Formula  Space group  Case  Theory  Remark  Result
GaMg<sub>2</sub>  P-62m  (10-10) slab, 4.7 Å slab  vdW-DF2  -  electronic DOS in a window of about ±0.2 eV centered on the Fermi energy 0.560 states/eV per atom
K4ZnSb2  R-3m  (11-20)-oriented surface, 8.9 Å thick film  r2SCAN  -  EA 2.35 eV
NiMnF<sub>6</sub>  R-3  manganese-site titanium, 1 out of 4  PBEsol+DMFT  -  highest long-lived on-site d-electron moment in the paramagnetic (PM) phase 2.953 Bohr magnetons; instantaneous d-shell moment (maximum over sites) 3.075 Bohr magnetons
SnAu<sub>6</sub>Pd  P-6m2  neutral gold vacancy defect (site 2 of 2), pure-element reservoirs, 24-atom supercell  MS-PBEl  doubtful: it includes the strain energy of another functional's geometry  formation energy E<sub>f</sub> 0.53 eV
MoZr<sub>2</sub>B<sub>6</sub>  P6/mmm  -  r2SCAN  -  electronic DOS in a window of about ±0.2 eV centered on the Fermi energy 0.385 states/eV per atom
Cu<sub>8</sub>Au  I4/mmm  (101) slab, 9.9 Å slab  PBEsol  -  work function Φ 4.60 eV
PbCsI<sub>2</sub>Cl  Pmn2<sub>1</sub>  -  PET-MAD-S 1.6 (machine-learned potential)  -  shear modulus (VRH average) 7.12 GPa; polycrystalline Young's modulus (Hill) 18.40 GPa; Γ-point frequency of the computational cell's topmost phonon branch 188.9 cm⁻¹; CsPbI<sub>3</sub>–CsPbCl<sub>3</sub> mixing energy (Pnma endmembers as reference) 9.874 meV per atom; Voigt-Reuss-Hill Poisson ratio ν<sub>VRH</sub> 0.293; longitudinal sound velocity v<sub>l</sub> (polycrystalline) 2.211 km s⁻¹
Ta<sub>2</sub>O<sub>5</sub> (ditantalum pentoxide)  Pmmn  tantalum-site chromium, dopant: Cr, 25%  r²SCAN+rVV10  doubtful: differences from other cells or methods may come from unequal k-meshes, smearings or other settings  largest on-site spin moment 0.892 Bohr magnetons
ZnRh<sub>2</sub>  I4/mmm  (001) slab, 10.9 Å slab  r2SCAN  -  mean NN distance 2.616 Å; slab thickness between the outermost nuclei 9.001 Å; shortest interatomic distance 2.601 Å
Zr2InGa2  P4/mbm  -  r²SCAN+SOC  -  electronic DOS in a window of about ±0.4 eV centered on the Fermi energy 0.445 states/eV per atom
PdTl<sub>2</sub>Br<sub>4</sub>  P4/mmm  neutral bromine antisite on the palladium site, pure-element reservoirs, 28-atom supercell  PBEsol  doubtful: it includes the strain energy of another functional's geometry  formation energy E<sub>f</sub> 1.16 eV
Al<sub>5</sub>Co<sub>4</sub>Rh  P4/mmm  -  PET-OMat-S (machine-learned potential)  -  bulk modulus B 177 GPa